First-principles data

Task: estimate the r2SCAN+rVV10 with HSE06 band edges result for Fm-3m NaBr(100) on I4/mmm Rb2HgO2(001), fit 2.
Answer: E_v(NaBr) - E_v(Rb2HgO2) -2.02 eV and E_c(NaBr) - E_c(Rb2HgO2) -0.0727 eV